Relaxed structures from a DFT study of these cases:
- an N vacancy with added H near the interface of HfO2 on GaN(0001)
- an N vacancy near the interface of HfO2 on GaN(0001)

They can include metastable forms and reference structures, such as a clean host or a free molecule. Learned potentials proposed many of the starting structures, and made any amorphous part.

A periodic cell (Ga75H5Hf36N74O73, charge +1, net moment 1 μB), relaxed in HSE06:
263
Lattice="11.4785 0 0 -0.4415 11.47 0 0.3635 -0.1144 23.3649" pbc="T T T"
N 6.717 0.441 0.087
N 8.918 2.621 0.057
N 5.77 3.429 0.068
N 2.56 4.019 0.137
N 10.938 4.746 0.149
N 4.864 6.426 0.144
N 10.255 7.887 0.09
N 0.984 10.281 0.126
N 0.571 1.633 0.159
N 1.839 7.063 0.221
N 7 8.655 0.217
N 4.156 9.367 0.222
N 3.648 1.016 0.33
N 7.993 5.665 0.276
N 9.328 10.953 0.319
Ga 4.364 4.604 0.744
Ga 0.542 8.459 0.732
Ga 8.824 9.098 0.717
Ga 8.48 0.868 0.799
Ga 5.382 1.663 0.849
Ga 10.7 2.935 0.799
Ga 7.542 3.814 0.783
Ga 1.229 5.285 0.824
Ga 9.814 6.131 0.838
Ga 2.789 10.628 0.768
Ga 2.233 2.236 0.905
Ga 5.838 10.101 0.856
Ga 6.627 6.881 0.966
Ga 3.552 7.645 0.953
Ga -0.343 11.431 0.979
N 4.432 4.592 2.735
N 0.501 8.412 2.728
N 8.875 9.152 2.721
N 8.458 0.778 2.758
N 5.365 1.56 2.788
N 2.258 2.274 2.835
N 10.663 3.015 2.782
N 7.561 3.828 2.758
N 1.339 5.331 2.782
N 9.763 6.116 2.789
N 5.818 9.991 2.804
N 2.724 10.691 2.76
N 6.654 6.87 2.864
N 3.571 7.64 2.865
N -0.384 11.44 2.877
Ga 6.698 0.294 3.428
Ga 3.6 1.002 3.418
Ga 8.891 2.55 3.417
Ga 5.784 3.348 3.406
Ga 2.683 4.073 3.416
Ga 11.067 4.81 3.421
Ga 8.008 5.597 3.442
Ga 1.78 7.117 3.419
Ga 10.21 7.909 3.39
Ga 7.127 8.681 3.418
Ga 4.049 9.444 3.421
Ga 0.971 10.164 3.425
Ga 9.303 10.926 3.412
Ga 0.492 1.768 3.47
Ga 4.882 6.342 3.454
N 6.69 0.25 5.373
N 3.589 1.003 5.375
N 0.491 1.768 5.414
N 8.884 2.532 5.382
N 5.786 3.315 5.365
N 2.691 4.066 5.375
N 11.08 4.817 5.384
N 8.001 5.59 5.393
N 4.904 6.345 5.398
N 1.802 7.113 5.389
N 10.201 7.888 5.359
N 7.124 8.649 5.376
N 4.039 9.417 5.375
N 0.943 10.169 5.38
N 9.316 10.928 5.368
Ga 11.523 -0.028 6.002
Ga 8.454 0.739 6.014
Ga 5.362 1.517 5.989
Ga 2.263 2.281 6.016
Ga 10.645 3.043 6.042
Ga 7.555 3.803 6.013
Ga 4.449 4.566 6.022
Ga 1.363 5.322 6.024
Ga 9.77 6.104 6.015
Ga 6.672 6.869 6.02
Ga 3.584 7.632 5.991
Ga 0.475 8.393 6.006
Ga 8.883 9.153 6.03
Ga 5.807 9.928 5.998
Ga 2.709 10.684 5.999
N 5.371 1.489 7.936
N 5.806 9.907 7.946
N 2.703 10.67 7.948
N 11.523 -0.028 7.958
N 8.46 0.708 7.969
N 2.264 2.28 7.974
N 10.653 3.035 8.009
N 7.554 3.784 7.972
N 4.44 4.553 7.972
N 1.367 5.328 8.002
N 9.768 6.091 7.973
N 6.665 6.858 7.987
N 3.593 7.618 7.962
N 0.466 8.385 7.971
N 8.886 9.144 7.993
Ga 3.602 0.992 8.546
Ga 1.814 7.127 8.493
Ga 6.688 0.207 8.588
Ga 0.509 1.739 8.604
Ga 8.876 2.488 8.583
Ga 5.766 3.275 8.572
Ga 8.004 5.579 8.589
Ga 4.899 6.318 8.6
Ga 10.183 7.859 8.647
Ga 7.118 8.65 8.634
Ga 4.048 9.413 8.568
Ga 0.927 10.178 8.569
Ga 2.686 4.057 8.669
Ga 11.079 4.834 8.667
Ga 9.343 10.917 8.651
O 1.864 7.276 10.436
N 6.697 0.172 10.538
N 3.628 0.967 10.476
N 5.749 3.259 10.507
N 7.981 5.559 10.538
N 4.05 9.404 10.523
N 0.926 10.174 10.512
N 0.53 1.726 10.58
N 8.859 2.439 10.555
N 2.672 4.045 10.642
N 11.055 4.814 10.631
N 4.862 6.294 10.587
N 10.198 7.831 10.614
N 7.113 8.646 10.591
N 9.37 10.905 10.628
Ga 7.521 3.754 11.021
Ga 5.392 1.468 11.139
Ga 2.332 2.211 11.138
Ga 10.638 3.002 11.055
Ga 6.675 6.852 11.117
Ga 3.629 7.64 11.084
Ga 0.443 8.434 11.139
Ga 2.699 10.681 11.073
Ga 8.43 0.636 11.194
Ga 11.571 -0.045 11.28
Ga 4.447 4.49 11.295
Ga 9.71 6.066 11.342
Ga 8.879 9.121 11.343
Ga 5.786 9.917 11.282
Ga 1.338 5.28 11.532
O 5.424 1.221 12.942
O 10.559 2.752 12.921
O 7.496 3.615 12.876
H 8.891 9.181 12.898
O 2.694 10.625 12.923
O 2.485 1.875 13.004
O 6.47 6.807 12.96
O 3.462 8.001 13.021
O 0.716 8.559 12.976
H 3.25 8.977 12.997
O 8.31 0.564 13.147
O 4.759 4.212 13.129
O 9.226 6.163 13.138
O 0.409 0.014 13.158
O 5.67 9.838 13.151
Hf 8.793 2.42 13.901
Hf 1.453 6.842 13.853
Hf 0.674 1.973 13.993
Hf 3.955 0.763 14.057
Hf 6.549 5.041 14.066
Hf 5.376 8.041 14.227
Hf 1.139 10.08 14.345
O 1.589 3.63 14.721
O 11.43 5.855 14.688
O 4.857 6.151 14.696
Hf 7 11.069 14.78
Hf 3.719 4.406 14.951
O 6.998 8.948 15.001
O 8.727 4.084 15.05
Hf 9.437 6.053 15.06
O 10.332 1.877 15.337
O 2.453 5.971 15.42
O 2.813 10.691 15.352
O 5.578 0.311 15.517
O 1.432 8.237 15.459
O 1.322 0.955 15.576
O 7.724 1.673 15.584
O 3.89 2.262 15.56
O 7.43 6.217 15.618
O 5.751 4.018 15.696
O 11.228 10.032 15.77
O 8.641 10.727 15.947
O 4.269 8.491 16.016
Hf 0.797 4.773 16.264
O 9.7 7.753 16.343
Hf 11.048 0.26 16.686
Hf 5.92 2.151 16.737
Hf 7.964 8.888 16.736
O 10.148 4.926 16.846
Hf 4.193 10.413 16.848
Hf 9.277 2.996 16.897
O 2.676 4.176 17.017
Hf 2.976 7.21 16.955
O 6.293 10.179 17.087
Hf 2.434 2.054 17.167
Hf 0.02 8.53 17.189
O 0.326 3.113 17.27
O 4.593 5.846 17.253
Hf 6.614 5.517 17.43
O 7.429 3.468 17.507
O 0.703 6.447 17.455
O 3.578 0.447 17.839
O 6.851 7.54 17.924
O 2.032 8.874 17.879
O 9.89 1.414 18.03
O 1.018 0.87 18.061
O 10.628 10.168 18.15
O 4.393 2.741 18.207
O 6.142 0.87 18.345
O 8.421 5.883 18.687
O 8.211 9.535 18.714
Hf 3.754 4.685 18.791
Hf 10.371 5.744 18.756
O 4.466 9.775 18.81
O 3.016 6.663 19.002
O 10.659 7.711 19.105
Hf 6.408 10.529 19.149
Hf 11.556 2.263 19.223
O 5.789 4.85 19.243
O 2.035 3.179 19.327
O 10.186 3.814 19.424
Hf 4.387 1.054 19.692
Hf 2.879 8.887 19.727
Hf 7.847 7.583 19.777
Hf 9.709 10.465 19.924
O 8.395 0.146 20.402
O 11.349 0.598 20.436
O 6.456 8.921 20.488
O 2.475 10.676 20.462
O 5.597 2.45 20.738
O 5.789 0.008 20.756
O 1.451 7.922 20.926
O 3.864 4.692 20.959
O 10.005 5.941 20.951
O 9.102 8.698 20.954
O 1.282 5.245 21.077
O 4.059 7.887 21.075
O 2.865 1.545 21.16
O 7.972 3.44 21.2
Hf 6.139 4.366 21.153
O 6.863 6.433 21.197
O 11.233 9.837 21.18
O 11.611 2.903 21.261
Hf 10.918 7.811 21.286
Hf 7.172 1.308 21.494
Hf 2.088 3.422 21.474
Hf 1.465 -0.074 21.606
Hf 9.993 3.994 21.596
Hf 2.699 6.457 21.571
Hf 5.766 8.037 22.118
H 3.974 1.002 22.681
H 8.236 5.783 22.652
H 9.78 10.871 22.674

A periodic cell (Ga75H5Hf36N74O73), relaxed in HSE06:
263
Lattice="11.4785 0 0 -0.4415 11.47 0 0.3635 -0.1144 23.3649" pbc="T T T"
N 6.727 0.433 0.074
N 8.956 2.616 0.086
N 5.779 3.398 0.077
N 2.571 3.991 0.111
N 10.982 4.734 0.149
N 4.895 6.4 0.122
N 1.843 7.036 0.148
N 10.257 7.879 0.092
N 0.999 10.265 0.109
N 0.58 1.61 0.184
N 7.006 8.645 0.202
N 4.171 9.358 0.21
N 8.015 5.648 0.27
N 9.338 10.939 0.323
N 3.671 0.995 0.355
Ga 4.374 4.585 0.719
Ga 0.56 8.44 0.697
Ga 8.827 9.087 0.717
Ga 8.492 0.858 0.781
Ga 10.738 2.927 0.82
Ga 7.55 3.8 0.776
Ga 1.264 5.272 0.801
Ga 9.841 6.117 0.825
Ga 5.847 10.087 0.835
Ga 2.803 10.611 0.758
Ga 5.397 1.642 0.857
Ga 2.253 2.218 0.899
Ga 6.638 6.871 0.943
Ga 3.56 7.623 0.892
Ga -0.327 11.405 0.98
N 8.477 0.776 2.746
N 4.446 4.588 2.719
N 0.521 8.405 2.703
N 8.893 9.146 2.719
N 5.386 1.555 2.792
N 2.276 2.275 2.833
N 10.686 3.018 2.793
N 7.58 3.827 2.751
N 1.363 5.331 2.763
N 9.787 6.112 2.781
N 6.673 6.867 2.846
N 3.586 7.635 2.818
N 5.836 9.989 2.789
N 2.737 10.683 2.752
N -0.366 11.43 2.878
Ga 6.719 0.288 3.416
Ga 3.617 0.995 3.402
Ga 8.909 2.549 3.405
Ga 5.801 3.349 3.388
Ga 2.7 4.076 3.408
Ga 11.095 4.815 3.418
Ga 8.029 5.599 3.426
Ga 4.896 6.345 3.424
Ga 1.804 7.117 3.394
Ga 10.235 7.905 3.38
Ga 7.141 8.678 3.402
Ga 4.066 9.434 3.393
Ga 0.989 10.151 3.417
Ga 9.318 10.924 3.402
Ga 0.513 1.761 3.462
N 5.809 3.325 5.346
N 4.058 9.423 5.35
N 6.711 0.255 5.359
N 3.608 1.01 5.355
N 0.508 1.772 5.403
N 8.907 2.541 5.37
N 2.705 4.086 5.371
N 11.109 4.832 5.386
N 8.024 5.602 5.378
N 4.92 6.361 5.37
N 1.825 7.125 5.357
N 10.232 7.893 5.356
N 7.145 8.658 5.359
N 0.962 10.166 5.373
N 9.334 10.935 5.358
Ga 11.545 -0.025 5.986
Ga 8.473 0.748 6.001
Ga 5.38 1.527 5.962
Ga 2.283 2.291 5.988
Ga 10.668 3.054 6.028
Ga 7.578 3.815 5.992
Ga 4.476 4.583 5.993
Ga 1.389 5.361 6.032
Ga 9.791 6.113 6.011
Ga 6.689 6.88 5.996
Ga 3.593 7.643 5.98
Ga 0.513 8.388 6.018
Ga 8.906 9.158 6.013
Ga 5.822 9.935 5.981
Ga 2.73 10.691 5.98
N 11.545 -0.012 7.939
N 5.39 1.509 7.902
N 2.284 2.301 7.939
N 7.581 3.806 7.947
N 4.476 4.578 7.938
N 3.609 7.648 7.933
N 5.823 9.927 7.929
N 2.722 10.695 7.926
N 8.478 0.729 7.954
N 10.677 3.056 7.999
N 1.392 5.387 8.018
N 9.788 6.103 7.977
N 6.687 6.88 7.957
N 0.512 8.387 7.982
N 8.912 9.156 7.973
Ga 3.623 1.017 8.521
Ga 5.797 3.289 8.538
Ga 6.699 0.23 8.567
Ga 0.535 1.755 8.58
Ga 8.893 2.511 8.565
Ga 2.715 4.085 8.586
Ga 11.11 4.852 8.648
Ga 8.011 5.602 8.577
Ga 4.915 6.359 8.573
Ga 10.22 7.881 8.632
Ga 7.138 8.668 8.611
Ga 4.061 9.434 8.558
Ga 0.951 10.191 8.551
Ga 9.363 10.932 8.625
Ga 1.876 7.175 8.694
N 3.644 1.012 10.443
N 6.694 0.204 10.51
N 8.867 2.467 10.535
N 5.783 3.272 10.466
N 2.718 4.077 10.537
N 7.97 5.593 10.526
N 4.853 6.359 10.534
N 4.037 9.432 10.508
N 0.942 10.197 10.486
N 0.56 1.749 10.551
N 11.067 4.801 10.647
N 10.223 7.854 10.595
N 7.126 8.677 10.563
N 9.383 10.928 10.593
Ga 7.533 3.784 11.032
Ga 3.471 7.66 11.038
Ga 8.433 0.657 11.15
Ga 2.364 2.248 11.115
Ga 10.642 2.977 11.055
Ga 6.646 6.901 11.119
Ga 2.716 10.719 11.067
Ga 5.394 1.496 11.151
Ga 4.501 4.551 11.17
Ga 0.458 8.476 11.156
Ga 5.772 9.938 11.235
Ga 11.58 -0.023 11.259
Ga 9.699 6.1 11.312
Ga 8.884 9.152 11.321
Ga 1.356 5.123 11.4
H 0.726 6.587 11.991
O 5.369 1.267 12.95
O 10.613 2.78 12.914
O 7.538 3.674 12.894
H 8.878 9.221 12.877
O 2.522 10.967 12.855
O 2.501 2.258 12.99
O 4.858 4.258 12.986
O 6.397 6.911 12.958
O 3.362 7.789 12.955
O 0.665 8.676 12.988
O 0.334 0.078 13.122
O 8.312 0.605 13.07
O 2.211 5.105 13.083
O 9.208 6.22 13.078
O 5.639 9.927 13.089
Hf 1.538 6.979 13.824
Hf 8.823 2.458 13.888
Hf 0.729 1.927 13.983
Hf 3.907 0.801 14.133
Hf 6.531 5.134 14.058
Hf 5.101 8.063 14.128
Hf 1.227 10.179 14.342
Hf 3.535 4.39 14.513
O 4.774 6.101 14.641
Hf 6.875 11.079 14.595
O 11.451 5.917 14.65
O 8.917 4.104 15.032
Hf 9.459 6.185 15.012
O 6.783 8.998 14.956
O 1.875 0.785 15.159
O 1.538 3.371 15.225
O 3.087 10.441 15.158
O 10.44 1.856 15.362
O 2.433 5.943 15.431
O 1.411 8.26 15.435
O 5.572 0.359 15.525
O 7.724 1.698 15.474
O 4.006 2.467 15.482
O 7.463 6.305 15.581
O 5.931 4.101 15.7
O 11.309 10.164 15.792
O 8.524 10.717 15.85
O 4.27 8.389 16.086
O 9.688 7.934 16.211
Hf 0.725 4.926 16.306
Hf 7.811 8.836 16.635
Hf 10.697 0.178 16.664
Hf 5.99 2.212 16.658
O 9.993 5.243 16.829
Hf 4.197 10.389 16.846
Hf 9.364 3.147 16.881
Hf 2.511 2.189 17.033
Hf 2.974 7.146 16.996
O 6.233 10.139 17.133
Hf -0.004 8.583 17.151
O 2.471 4.327 17.317
O 4.638 5.856 17.304
Hf 6.656 5.47 17.396
O 0.826 1.199 17.547
O 7.504 3.468 17.507
O 0.721 6.576 17.487
O 11.387 3.609 17.605
O 3.536 0.497 17.715
O 6.887 7.495 17.896
O 2.043 8.89 17.856
O 9.784 1.453 18.017
O 4.421 2.809 18.113
O 10.622 10.201 18.17
O 6.104 0.894 18.307
O 8.2 9.552 18.654
Hf 3.823 4.721 18.797
Hf 10.392 5.626 18.833
O 8.422 5.803 18.783
O 4.421 9.821 18.837
O 3.062 6.709 19.067
O 10.462 7.649 19.105
Hf 6.382 10.546 19.15
Hf 11.516 2.264 19.186
O 5.864 4.843 19.233
O 2.096 2.774 19.321
Hf 4.351 1.139 19.599
O 10.069 3.733 19.628
Hf 7.908 7.579 19.703
Hf 2.854 8.904 19.711
Hf 9.654 10.461 19.934
O 11.407 0.555 20.296
O 8.369 0.154 20.409
O 6.443 8.906 20.43
O 2.349 10.685 20.369
O 5.733 0.052 20.716
O 5.569 2.491 20.683
O 1.359 5.122 20.799
O 3.909 4.691 20.949
O 1.365 7.883 20.86
O 10.06 5.903 21.049
O 9.047 8.727 20.979
Hf 6.16 4.396 21.143
O 4.009 7.916 21.125
O 6.889 6.45 21.174
O 11.165 9.858 21.235
O 2.954 1.479 21.295
O 11.654 2.843 21.285
O 7.939 3.403 21.267
Hf 10.85 7.822 21.288
Hf 2.121 3.336 21.436
Hf 2.653 6.431 21.447
Hf 7.112 1.325 21.477
Hf 1.447 -0.067 21.598
Hf 9.993 3.933 21.664
Hf 5.786 8.022 22.062
H 8.273 5.771 22.645
H 3.973 0.988 22.704
H 9.807 10.823 22.68

A periodic cell (Ga75H5Hf36N74O73), relaxed in HSE06:
263
Lattice="11.4785 0 0 -0.4415 11.47 0 0.3635 -0.1144 23.3649" pbc="T T T"
N 6.72 0.438 0.078
N 8.927 2.618 0.083
N 5.76 3.418 0.076
N 2.563 4.019 0.147
N 4.872 6.419 0.149
N 10.266 7.877 0.082
N 0.993 10.277 0.113
N 0.583 1.642 0.163
N 10.957 4.738 0.173
N 1.846 7.056 0.228
N 7.014 8.645 0.206
N 4.165 9.364 0.206
N 3.65 1.016 0.317
N 8.003 5.647 0.268
N 9.333 10.951 0.312
Ga 4.363 4.597 0.742
Ga 0.545 8.457 0.721
Ga 8.839 9.09 0.706
Ga 8.481 0.863 0.799
Ga 5.381 1.654 0.847
Ga 10.71 2.933 0.821
Ga 7.531 3.805 0.788
Ga 1.235 5.28 0.838
Ga 9.823 6.126 0.832
Ga 5.847 10.095 0.837
Ga 2.795 10.627 0.75
Ga 2.243 2.235 0.914
Ga 3.562 7.648 0.945
Ga 6.641 6.871 0.959
Ga -0.331 11.431 0.962
N 4.428 4.585 2.728
N 0.497 8.414 2.716
N 8.874 9.153 2.71
N 2.721 10.695 2.739
N 8.457 0.777 2.757
N 5.361 1.555 2.785
N 2.257 2.273 2.841
N 10.661 3.014 2.796
N 7.557 3.826 2.761
N 1.337 5.33 2.788
N 9.759 6.113 2.784
N 5.823 9.992 2.785
N 6.662 6.869 2.853
N 3.573 7.643 2.853
N -0.386 11.442 2.863
Ga 6.697 0.292 3.425
Ga 3.596 0.998 3.421
Ga 8.887 2.549 3.422
Ga 5.778 3.344 3.404
Ga 2.681 4.074 3.419
Ga 11.062 4.812 3.427
Ga 8.008 5.595 3.445
Ga 4.887 6.337 3.427
Ga 1.777 7.12 3.405
Ga 10.204 7.906 3.38
Ga 7.125 8.682 3.411
Ga 4.05 9.454 3.394
Ga 0.969 10.167 3.409
Ga 9.304 10.925 3.407
Ga 0.489 1.765 3.477
N 10.18 7.884 5.341
N 4.033 9.438 5.333
N 6.682 0.254 5.367
N 3.577 1.001 5.375
N 0.478 1.77 5.418
N 8.877 2.536 5.386
N 5.776 3.315 5.357
N 2.681 4.07 5.372
N 11.069 4.823 5.387
N 7.993 5.591 5.395
N 4.908 6.336 5.355
N 1.792 7.119 5.364
N 7.11 8.654 5.37
N 0.933 10.176 5.359
N 9.309 10.929 5.363
Ga 3.597 7.642 5.917
Ga 11.517 -0.029 6.006
Ga 8.445 0.741 6.012
Ga 5.35 1.522 5.986
Ga 2.253 2.286 6.018
Ga 7.54 3.804 6.015
Ga 4.442 4.573 6.012
Ga 1.354 5.331 6.018
Ga 9.759 6.107 6.029
Ga 6.656 6.87 6.014
Ga 0.454 8.4 5.975
Ga 8.873 9.152 6.026
Ga 5.787 9.934 5.994
Ga 2.695 10.676 5.999
Ga 10.637 3.051 6.054
N 3.631 7.636 7.829
N 5.35 1.502 7.926
N 0.421 8.389 7.916
N 5.771 9.92 7.939
N 2.675 10.652 7.947
N 11.512 -0.031 7.961
N 8.443 0.715 7.963
N 2.248 2.29 7.968
N 10.641 3.053 8.022
N 7.528 3.787 7.97
N 4.427 4.567 7.954
N 1.353 5.349 7.993
N 9.745 6.093 7.99
N 6.64 6.863 7.977
N 8.871 9.144 7.987
Ga 1.842 7.167 8.399
Ga 3.58 0.983 8.526
Ga 6.663 0.217 8.577
Ga 0.494 1.74 8.601
Ga 8.857 2.5 8.58
Ga 5.735 3.289 8.581
Ga 7.968 5.584 8.585
Ga 4.851 6.344 8.591
Ga 7.091 8.663 8.606
Ga 4.016 9.381 8.582
Ga 0.899 10.145 8.582
Ga 9.325 10.919 8.644
Ga 2.677 4.081 8.664
Ga 11.075 4.858 8.703
Ga 10.172 7.862 8.664
H 2.156 7.668 9.838
N 3.603 0.946 10.439
N 6.659 0.186 10.519
N 8.822 2.45 10.545
N 5.707 3.272 10.522
N 7.884 5.569 10.533
N 7.063 8.672 10.549
N 0.88 10.115 10.532
N 0.508 1.718 10.571
N 2.681 4.045 10.613
N 4.757 6.328 10.57
N 3.989 9.364 10.556
N 9.337 10.906 10.615
N 10.995 4.82 10.681
N 10.135 7.822 10.651
Ga 7.476 3.75 11.034
Ga 5.345 1.471 11.131
Ga 2.336 2.216 11.091
Ga 10.603 2.987 11.058
Ga 6.564 6.896 11.066
Ga 2.662 10.667 11.074
Ga 8.396 0.646 11.17
Ga 3.467 7.617 11.219
Ga 4.429 4.524 11.334
Ga 9.596 6.053 11.339
Ga 0.338 8.448 11.308
Ga 8.807 9.133 11.328
Ga 5.731 9.929 11.253
Ga 11.099 11.413 11.284
O 1.584 7.01 11.618
Ga 1.277 4.951 11.759
O 5.377 1.285 12.929
O 2.512 2.072 12.943
O 10.562 2.713 12.917
O 7.495 3.633 12.897
O 6.403 6.971 12.907
H 8.789 9.206 12.887
O 2.565 10.853 12.88
O 8.314 0.603 13.101
O 8.977 6.092 13.145
O 3.466 7.781 13.143
O 5.706 9.956 13.123
O 0.344 0.016 13.155
O 4.772 4.464 13.204
O 0.477 8.66 13.172
Hf 1.581 7.006 13.762
Hf 0.749 1.914 13.899
Hf 8.807 2.46 13.905
Hf 6.813 5.287 13.999
Hf 3.936 0.779 14.086
Hf 5.187 8.129 14.19
Hf 1.255 10.16 14.389
O 0.022 5.93 14.612
Hf 6.967 11.041 14.638
O 5.178 6.254 14.863
O 8.873 4.133 15.025
O 6.899 8.985 14.973
Hf 9.559 6.222 15.055
O 1.922 0.781 15.169
O 1.46 3.246 15.208
Hf 4.092 4.531 15.17
O 3.143 10.444 15.186
O 2.545 5.905 15.273
O 10.429 1.84 15.386
O 5.666 0.311 15.53
O 4.159 2.399 15.534
O 1.498 8.229 15.473
O 7.789 1.691 15.557
O 6.076 4.092 15.685
O 7.61 6.372 15.699
O -0.084 10.177 15.876
O 8.59 10.672 15.916
Hf 0.784 4.84 16.202
O 4.313 8.39 16.158
O 9.766 7.936 16.257
Hf 10.705 0.171 16.678
Hf 6.067 2.126 16.704
Hf 7.833 8.719 16.694
O 10.057 5.222 16.773
Hf 2.527 2.043 16.897
Hf 9.382 3.126 16.873
Hf 2.934 7.15 16.946
Hf 4.268 10.373 16.853
O 2.58 4.168 17.096
O 4.551 5.588 17.125
Hf 0.06 8.57 17.201
O 6.308 10.08 17.162
Hf 6.665 5.436 17.413
O 0.834 6.498 17.394
O 0.87 1.208 17.622
O 7.53 3.457 17.56
O 11.403 3.644 17.615
O 3.543 0.406 17.728
O 2.064 8.861 17.892
O 9.822 1.469 18.034
O 6.795 7.446 17.976
O 4.373 2.694 18.177
O 10.646 10.192 18.198
O 6.15 0.832 18.304
O 8.485 5.842 18.698
O 8.249 9.446 18.683
Hf 3.711 4.596 18.808
Hf 10.458 5.598 18.771
O 4.47 9.836 18.868
O 3.116 6.642 18.959
O 10.737 7.601 19.085
Hf 11.536 2.312 19.206
O 5.784 4.836 19.213
Hf 6.449 10.481 19.172
O 1.987 3.216 19.402
Hf 4.38 0.997 19.614
O 10.062 3.755 19.614
Hf 2.918 8.847 19.719
Hf 7.893 7.503 19.775
Hf 9.709 10.424 19.945
O 11.458 0.552 20.297
O 8.418 0.116 20.406
O 2.467 10.654 20.414
O 6.494 8.884 20.488
O 5.804 -0.003 20.737
O 5.576 2.421 20.697
O 1.492 7.901 20.921
O 9.135 8.642 20.936
O 3.873 4.667 20.976
O 9.993 5.923 20.998
O 2.874 1.525 21.132
Hf 6.104 4.336 21.127
O 1.278 5.245 21.089
O 4.083 7.843 21.077
O 7.922 3.392 21.245
O 6.868 6.392 21.2
O 11.228 9.815 21.205
O 11.581 2.854 21.298
Hf 10.949 7.757 21.262
Hf 7.158 1.298 21.477
Hf 2.038 3.38 21.501
Hf 1.487 -0.094 21.569
Hf 2.721 6.423 21.596
Hf 9.948 3.964 21.655
Hf 5.79 8.008 22.108
H 8.234 5.767 22.646
H 3.972 1.015 22.668
H 9.787 10.864 22.668
